Task: estimate the DFT (PBEsol) result for monoclinic Ag2AlGaO4 (space group C2/m, No. 12).
Answer: electron effective mass 0.39 m_0

Q: What does MS-PBEl give for tetragonal Sr3HfSnO7 (space group I4mm, No. 107)?
A: The electron effective mass is 0.45 m_0.

Task: estimate the WC result for tetragonal Y2S2Te (space group I4/mmm, No. 139).
Answer: electron effective mass 0.23 m_0

Task: estimate the mBJ+SOC result for cubic AgTaO3 (silver tantalate) (space group Pm-3m, No. 221) (remark: doubtful).
Answer: electron effective mass 0.59 m_0

Task: estimate the DFT (PBEsol) result for double perovskite MgLa2GeO6.
Answer: electron effective mass 2.24 m_0

Task: estimate the r2SCAN+D3(BJ) result for orthorhombic C6H2Br2N2O (space group P212121, No. 19) (under an applied pressure of 3 GPa).
Answer: electron effective mass 3.21 m_0

Task: estimate the r2SCAN meta-GGA result for tetragonal scheelite bismuth vanadium tetraoxide (-0.8% biaxial strain parallel to (001)).
Answer: electron effective mass 1.10 m_0

Task: estimate the LAK result for rhombohedral MgZn4S3Se2 (space group R3m, No. 160).
Answer: electron effective mass 0.20 m_0